* SiI3OCH(CH2N(CH3)2)(CH3) adsorbed on Si-terminated NiSi2(111): rev-vdW-DF2 ZPE change on adsorption 0.05 eV, q_Bader(ads) -0.01 e, Δφ on adsorption at 1.54 nm² per adsorbate -0.65 eV, highest unscaled harmonic adsorbate frequency ω_max 3065 cm⁻¹
* clean germanium-terminated silicon (001) surface, 2×1, reaction Ge2H6(g) → GeH3* + GeH3* (dissociative adsorption; the two halves go to facing atoms of two dimer rows) at whichever two nearby dimer atoms give the lowest path (bare Ge and bare Ge), 2.36 nm² surface cell: r2SCAN+rVV10 newly formed Ge–Ge bond length in the product (shorter of two) 2.42 angstrom, newly formed Ge–Ge bond length in the product (longer of two) 2.42 angstrom
* clean C54-TiSi2(001) slab, C atom (in C3H9Pt; bonded to 3 H and Pt, and to Ti of the surface; one of 2 alike) of reacted Pt(MeCp)Me3 (split into C3H9Pt (on Si and Ti) and C6H7 (on Ti)), areal coverage of 0.64 per square nanometer: r2SCAN+rVV10 (remark: the thin slab distorts; the surface is metastable, as it has a lower form; other products may be lower) shortest C–H bond length 1.09 angstrom, max. C-H bond distance 1.13 angstrom, C–Pt bond length 2.13 angstrom, carbon–titanium bond distance to the surface 2.34 angstrom, height above the topmost non-hydrogen atom of the adsorbate-free surface 2.3 angstrom
* (0001)-oriented LaF3 surface, reaction La(HCOO)2* + F* → La vacancy + LaF(HCOO)2(g) at a top La atom (originally bonded to 9 F), 1.33 nm² surface cell: r2SCAN+rVV10 (remark: not checked against measurements) etch product desorption energy 6.19 eV
* single Mo adatom on Ru(0001) with Sb in a quarter of its top layer: transition-state theory on RPBE with PBEsol's prefactor (remark: not checked against measurements; the added element's arrangement is assumed; the prefactor is assumed, and may be tenfold off) adatom-surface atom exchange rate per path at 25 °C 0.0017 s⁻¹, adatom-surface atom exchange rate per path at 100 °C 2.0 s⁻¹, adatom-surface atom exchange rate per path at 250 °C 6200 s⁻¹, adatom-surface atom exchange rate per path at 400 °C 540000 s⁻¹
* amorphous InGaZnO4, O atom (bonded to 2 Ga and 1 Zn; 3.00 Å from the defect) at an O vacancy (charge +2; the missing O was bonded to 1 Ga and 2 Zn; nearest metals Zn at 1.9 Å, Ga at 2.1 Å, Zn at 2.6 Å, Zn at 2.8 Å and Zn at 3.3 Å): DFT-r2SCAN (remark: such values missed their lab check; a learned potential made the glass) ¹⁷O C_Q 5.24 MHz, EFG tensor asymmetry 0.59
* free-standing (010) slab of monoclinic (P21/c) Hf0.5Zr0.5O2 with 6 cation layers, Hf and Zr occupying alternate planes, +1.5% equibiaxial strain, adsorbate-free: r2SCAN+rVV10 (remark: not checked against measurements) cation layer 1–2 spacing (surface layer = 1, avg. of both sides) 2.366 angstrom, cation layer 2–3 spacing (surface layer = 1, avg. of both sides) 2.628 angstrom, cation layer 3–4 spacing (surface layer = 1, avg. of both sides) 2.555 angstrom
* elementary step CH3N(CH3)CH2CN(CH3)CH3* + O* → CH3N(CH2)CH2CN(CH3)CH3* + OH* on Ni(111): rev-vdW-DF2 (remark: close to its periodic image, so may depend on the cell's size) length of the breaking C-H bond in the transition state 1.47 angstrom, transition-state H–O distance for the bond being formed 1.22 angstrom, TS imaginary mode frequency with a frozen slab (absolute value) 1479 cm⁻¹, total net Bader charge of the adsorbed species in the TS geometry -1.08 e, ΔZPE‡ (forward) -0.19 eV
* fluorine-doped In2O3 (Ia-3) containing 9.5×10²⁰ cm⁻³ of substitutional F_O (2.08% of that sublattice), periodic dopants in charge state q = 0, undoped lattice parameters from r2SCAN, w/o SOC: LAK on r2SCAN geometries (remark: not checked against measurements) Fermi level position with respect to the conduction band edge (E_F − E_c) 1.163 eV
* SF4 on clean RuAl(110), 1.00 intact molecules per nm²: r2SCAN+rVV10 (remark: at best metastable, as a reacted form is lower in r2SCAN+rVV10) surface distortion energy 0.01 eV, adsorbate distortion energy 0.03 eV, interaction energy of the deformed adsorbate and surface -0.39 eV, E_c^nl contribution to E_ads -0.21 eV, ZPE change on adsorption 0.01 eV, highest harmonic ν̃ of the adsorbate 846 cm⁻¹
* TaIrSi (Pnma), r2SCAN-relaxed structure, b < a < c: DFT-PBEsol resistivity–mean free path product for transport along a, constant-λ approximation 50.1 ×10⁻¹⁶ Ω m², ρ₀λ product along b (constant mean free path approximation) 33.7 ×10⁻¹⁶ Ω m², ρλ along the c axis at constant λ 57.3 ×10⁻¹⁶ Ω m², constant-mean-free-path ρλ (harmonic mean over the three principal axes) 44.8 ×10⁻¹⁶ Ω m²
* gaseous RhCp(CO)2, 10 Pa in 100 Pa of N2: unimolecular rate theory on r2SCAN-D4//PBE0-D3(BJ) (remark: the same calculation in ωB97M-V missed its lab check on main-group rates; the program warned about an electronic state; a ground state's spin is unsure) decadic logarithm of the maximum total rate coefficient for single-step unimolecular decomposition in s⁻¹ at 100 °C -17.3, decadic logarithm of the maximum total rate coefficient for single-step unimolecular decomposition in s⁻¹ at 200 °C -9.8, decadic logarithm of the maximum total rate coefficient for single-step unimolecular decomposition in s⁻¹ at 300 °C -5.0, decadic logarithm of the maximum total rate coefficient for single-step unimolecular decomposition in s⁻¹ at 400 °C -1.6, lower bound on decomposition temperature T_dec, defined by a total one-step unimolecular rate of 0.01 s⁻¹ 385 °C